Calculated properties

Formula	Symmetry	Theory	Result	expt.
aluminium orthophosphate	I-4	r2SCAN	n (E ⊥ c) 1.449; nc 1.452	AlPO4 (phase not stated): refractive index = 1.5243 (single crystal, at 600 nm, in the basal plane, 298 K), refractive index = 1.5174 (single crystal, at 1600 nm, along c, 298 K)
GaSi3C3N	Pm	r2SCAN	index of refraction for b-polarized light 2.484; n for E ∥ (θ = 2° from z, φ = 0° from x) 2.490; n for E ∥ (θ = 88° from z, φ = 180° from x) 2.543	-
WZ aluminium arsenide	-	r2SCAN	n (E ⊥ c) 2.853; nc 2.910	AlAs (F-43m): refractive index = 3.18 (at the band-gap energy); AlAs (sphalerite, F-43m): refractive index = 3.2 (at 540 nm)
Al9Si2O16(BO3)	Cm	r2SCAN	n for E ∥ (θ = 50° from z, φ = 180° from x) 1.631; n for E ∥ (θ = 40° from z, φ = 0° from x) 1.646; index of refraction for b-polarized light 1.657	-
sodium zinc orthosilicate	Pc	r2SCAN	n for E ∥ (θ = 2° from z, φ = 0° from x) 1.615; n for E ∥ (θ = 88° from z, φ = 180° from x) 1.627	-
4H-carborundum	P6_3mc	r2SCAN	n (E ⊥ c) 2.561; nc 2.611	refractive index = 2.6588 (4H, at 589 nm, in the basal plane, prism), refractive index = 2.712 (4H, along c)
Zn2SnSiN4	I-4	r2SCAN	nc 2.392	-
CuAlTeS	Cc	r2SCAN	n for E ∥ (θ = 43° from z, φ = 180° from x) 2.731; n for E ∥ (θ = 47° from z, φ = 0° from x) 2.748	-